With DFT-r2SCAN, we obtain for tetragonal LaRh2GaSi (P4/nmm) a cell volume per atom of 18.1 Å3/atom.

Calculations on Cs2K5O2Br3 (I4/mmm) with r2SCAN+rVV10 yield a Cs 5p orbital occupancy per atom of 5.9, a centroid of the occupied Cs 5p PDOS (E_VBM = 0) of -9.17 eV, a K 3p orbital occupancy per atom of 6.0, a centroid of the occupied K 3p PDOS (E_VBM = 0) of -13.87 eV, an O 2p orbital occupancy per atom of 5.4 and a centroid of the occupied O 2p PDOS (E_VBM = 0) of -0.41 eV.

With r2SCAN+rVV10, we obtain for trigonal NaAgInCl6 (P312) a band center ε_3p − EF of occupied Cl states of -2.35 eV.

With DFT-r2SCAN, we obtain for hexagonal K2BO3 (P63/mmc) a ΔEf of -2.01 eV/atom.

With DFT-r2SCAN, we obtain for monoclinic HfZrTiNi3PdAs4 (Pm) a Zr quadrupolar coupling magnitude of 18.0 MHz, a highest zero-field quadrupole resonance frequency of the Zr nuclei of 5.35 MHz, a Vzz at the Ti nucleus of 3.12 ×10²¹ V/m², an asymmetry parameter of the electric field gradient at Ti of 0.90, a Ti quadrupolar coupling magnitude of 18.6 MHz and a highest zero-field quadrupole resonance frequency of the Ti nuclei of 3.65 MHz.

With DFT-r2SCAN, we obtain for ZrVCo (Amm2) a cell volume per atom of 15.0 Å3/atom.

Calculations on cubic La2ZnAl (Fm-3m) with DFT-r2SCAN yield an ε″ (interband, 0.5 eV) of 64, an ε″ (interband, 0.75 eV) of 29, an ε″ (interband, 1 eV) of 39, an ε″ (interband, 1.25 eV) of 38, an ε″ (interband, 1.5 eV) of 34 and an ε″ (interband, 2 eV) of 24.

With r2SCAN+U, we obtain for tetragonal Rb2KNiF6 (I4/mmm) a F 2p orbital occupancy per atom of 5.7 and a centroid of the occupied F 2p PDOS (E_VBM = 0) of -2.53 eV.

With DFT-r2SCAN, we obtain for monoclinic Cu3O2F2 (P21/c) a dE_g/dP of -6.4 meV/GPa, a computed hydrostatic deformation potential of the gap (dE_g/dlnV) of 0.60 eV, a computed V(∂Eg^dir/∂V) of 0.52 eV, a logarithmic volume derivative of the magnetic moment of 0.29 and a bulk modulus (K) of 93.2 GPa.

Calculations on Sc4Pt3Zn (R-3m) with DFT-r2SCAN yield a ρ × λ (worst axis) of 14.5 ×10⁻¹⁶ Ω m².

With DFT-r2SCAN, we obtain for RbCr4TiSe8 (C2/m) a magnetization M of 0.93 μ_B/atom.

With DFT-r2SCAN, we obtain for hexagonal Fe3Al2Si (P63/mmc) an average Bader volume per Fe atom of 14.2 Å³, an average Bader volume per Al atom of 8.5 Å³ and an average Bader volume per Si atom of 15.3 Å³.